We ran r²SCAN on cubic Cs₂RbCrF₆ [Fm3̄m, #225] and found that its VRH shear modulus G is 17.07 GPa, its Hill Young's modulus EH is 44.72 GPa, its elastic tensor component C11 is 81.78 GPa, its elastic tensor component C12 is 17.79 GPa, its elastic tensor component C44 is 10.90 GPa and its highest spin magnetic moment among all atomic sites is 2.552 Bohr magnetons.